Simulation summary

Measurements on Cu3(PO4)2 (P-1) find a formation enthalpy of -2231.4 kJ/mol (298 K). We ran DFT (r2SCAN) on Cu3(PO4)2 (P-1) and found that its energy of formation is -1.67 eV/atom.